Computed values

Compound & Space group & Method & Result \\
\hline
Sb(CH$_{3}$)(N$_{3}$)$_{2}$ & P$\bar{1}$ & r2SCAN+rVV10 & average Bader charge of Sb 1.63 e; average Bader charge of C -0.47 e; average Bader charge of N -0.22 e; average Bader charge of H 0.06 e \\
Cs$_{2}$Mg$_{3}$I$_{8}$ & C2/m & r2SCAN+rVV10 & Cs 5p electron count per atom (filled states) 6.0; occupied Cs 5p band centre relative to the VBM -7.54 eV; I 5p electron count per atom (filled states) 5.7; occupied I 5p band centre relative to the VBM -1.34 eV \\
C$_{4}$H$_{6}$N$_{7}$NaO$_{2}$ & P2$_{1}$/c & r2SCAN+rVV10 & bulk-to-shear modulus ratio 2.09; v$_{l}$ 4.52 km s⁻¹; S-wave velocity V$_{S}$ 2.44 km s⁻¹; v$_{m}$ 2.73 km s⁻¹; Debye temperature (Θ$_{D}$) 385 K; minimum lattice thermal conductivity 1.2 W m⁻¹ K⁻¹ \\
Hf2FePtBi2 & I-42d & r2SCAN & minimum iron–bismuth bond distance d$_{min}$ 2.66 angstrom; minimum hafnium–iron bond distance d$_{min}$ 2.72 angstrom; minimum hafnium–platinum bond distance d$_{min}$ 2.76 angstrom \\